PBEsol run on ZnSnO2 [Pm] finished: volume = 15.8 Å³ per atom